Computed values

hybrid DFT (HSE06) predicts that Ag3Te6BrCl2 [P1] has a formation energy of -0.17 eV atom⁻¹.
r²SCAN+D3(BJ) gives W2MoS2Se2Te2 [P3m1] a formation energy of -0.56 eV atom⁻¹.